Simulation summary

DFT-HSE06 run on Cs2UBr6 in Fm-3m (remark: doubtful: it includes the strain energy of another functional's geometry) finished: ΔE_f = -1.86 eV/atom
N12 run on TaMoS2Se2 in P2/m (remark: doubtful: it includes the strain energy of another functional's geometry) finished: ΔE_f = -0.84 eV/atom
r²SCAN+rVV10 run on Mg9Si5 in P63/m finished: ΔE_f = -0.13 eV/atom
N12 run on Os2PO5 in I41/amd (remark: doubtful: it includes the strain energy of another functional's geometry) finished: ΔE_f = -0.88 eV/atom
DFT-r2SCAN run on MnNi3Zn2 in P-3m1 finished: ΔE_f = -0.26 eV/atom
MACE-MPA-0 (machine-learned potential) run on Tl2AlGaSe4 in I-42m finished: ΔE_f = -0.67 eV/atom
DFT-HSE06 run on RhIn4 in P4/mmm (remark: doubtful: it includes the strain energy of another functional's geometry) finished: ΔE_f = -0.27 eV/atom
PET-OMAD-S (machine-learned potential) run on Zr8Au4ZnHg3 in Immm finished: ΔE_f = -0.41 eV/atom
BEEF-vdW run on Cu2ZnHg3B2Se8 in C2 (remark: doubtful: it includes the strain energy of another functional's geometry) finished: ΔE_f = -0.14 eV/atom
DFT-PBEsol run on HfZr2TiN4 in P4mm finished: ΔE_f = -1.88 eV/atom
DFT-PBEsol run on Ta2NbW3 in Cmmm finished: ΔE_f = -0.08 eV/atom
DFT-PBEsol run on SrAgVTe3 in P21/m finished: ΔE_f = -0.66 eV/atom
PET-MAD-S 1.6 (machine-learned potential) run on Cs2K2Mg4Sb3As in I4mm finished: ΔE_f = -0.76 eV/atom
DFT-PBEsol run on PtNiSi in P4/nmm finished: ΔE_f = -0.71 eV/atom
DFT-PBEsol run on TiCrP in P-62m finished: ΔE_f = -1.06 eV/atom
DFT-HSE06 run on Nb2Co3Ir3 in Fmmm finished: ΔE_f = -0.22 eV/atom
PET-OMat-S (machine-learned potential) run on Fe7Si in I4/mmm finished: ΔE_f = -0.15 eV/atom
DFT-r2SCAN run on Sc4RuZn in P4/mmm finished: ΔE_f = -0.38 eV/atom
SevenNet-l3i5 (machine-learned potential) run on Mo2Co3RhCu2 in C222 finished: ΔE_f = 0.00 eV/atom
DFT-PBEsol run on CaMg11Pd in C2/m finished: ΔE_f = -0.13 eV/atom
AM05 run on CsKNa2Te2 in P-3m1 (remark: doubtful: it includes the strain energy of another functional's geometry) finished: ΔE_f = -1.07 eV/atom
MS-B86bl run on MgCd3O4 in Pmmm finished: ΔE_f = -1.26 eV/atom
SCAN+rVV10 run on BaSr3Au4Sn2 in C2 (remark: doubtful: it includes the strain energy of another functional's geometry) finished: ΔE_f = -0.88 eV/atom
SOGGA run on MnFe5Ni6 in P4/mmm (remark: doubtful: it includes the strain energy of another functional's geometry) finished: ΔE_f = -0.03 eV/atom
PBEsol+D3(BJ) run on Ga6PAs5 in Cm (remark: doubtful: it includes the strain energy of another functional's geometry) finished: ΔE_f = -0.28 eV/atom
DFT (LDA) run on Cu2Ni5 in C2/m (remark: doubtful: it includes the strain energy of another functional's geometry) finished: ΔE_f = 0.06 eV/atom
optB88-vdW run on Hf4Ti2Si3Ge in Amm2 finished: ΔE_f = -0.70 eV/atom
revTPSS run on Mg4Ti2SiGeN8 in Pm finished: ΔE_f = -1.06 eV/atom
DFT-r2SCAN run on In3PAs2 in Pm finished: ΔE_f = -0.38 eV/atom
DFT (LDA) run on Mg2Mo3O8 in P63mc (remark: doubtful: it includes the strain energy of another functional's geometry) finished: ΔE_f = -2.42 eV/atom
PET-OMat-S+D3(BJ) (machine-learned potential) run on Cd3Hg3SeTe5 in P3m1 finished: ΔE_f = -0.22 eV/atom
MACE-MPA-0 (machine-learned potential) run on Hf3ZrFe4 in P4/mmm finished: ΔE_f = -0.28 eV/atom